Computed values

Compound	Symmetry	Functional	Remark	Result
Na4La2TcReN8	No. 5	r2SCAN meta-GGA	doubtful: it includes the strain energy of another functional's geometry	mixing energy relative to Na2LaReN4 and Na2LaTcN4 in the I-4 structure 0.062 meV/atom
BaSnS3	C2/m	mBJ	-	photon energy at which the absorption coefficient reaches 10 μm⁻¹ 3.419 eV; optical reflectivity at a wavelength of 589 nm 15.56 %; real part of the complex refractive index at 589 nm 2.303; k (589 nm) 0.000; real part of the complex refractive index at 193 nm 2.465; k (193 nm) 1.541